Calculated properties

r2SCAN+rVV10 with HSE06 band edges gives a film of iridium(110) on ZrGeTe4(010) (remark: this method failed a lab check: a barrier's change between two metals on one substrate) an electron barrier of 0.231 eV and a hole barrier of 0.407 eV.

r2SCAN+rVV10 with HSE06 band edges gives a film of aluminum(100) on germanium monosulfide (100) (remark: this method failed a lab check: a barrier's change between two metals on one substrate) an electron barrier of 0.726 eV and a hole barrier of 0.962 eV.

r2SCAN+rVV10 with HSE06 band edges gives a film of tin(100) on lanthanum scandate (100), coincidence cell 2 (remark: this method failed a lab check: a barrier's change between two metals on one substrate) an electron barrier of 2.07 eV and a hole barrier of 3.76 eV.

r2SCAN+rVV10 with HSE06 band edges predicts that In(101) on CeO2(111) (fluorite structure) has an electron barrier of 0.808 eV.

r2SCAN+rVV10 with HSE06 band edges gives a film of YNi2(100) on cubic zinc sulfide (100) (remark: this method failed a lab check: a barrier's change between two metals on one substrate) an electron barrier of 1.24 eV and a hole barrier of 2.16 eV.

r2SCAN+rVV10 with HSE06 band edges predicts that a film of scandium digermanide (010) on aluminum antimonide (100) (remark: this method failed a lab check: a barrier's change between two metals on one substrate) has an electron barrier of 0.952 eV and a hole barrier of 0.602 eV.

r2SCAN+rVV10 with HSE06 band edges gives a film of hexagonal carbon(0001) on magnesium oxide (100) (remark: this method failed a lab check: a barrier's change between two metals on one substrate) an electron barrier of 5.02 eV and a hole barrier of 1.68 eV.

r2SCAN with HSE06 band edges gives Bi on BAs(001) (remark: this method failed a lab check: a barrier's change between two contacts on one III–V crystal; this method failed a lab check: a barrier's change between two nitrides or other such compounds on Si or Ge) an electron barrier of 1.31 eV and a hole barrier of 0.453 eV.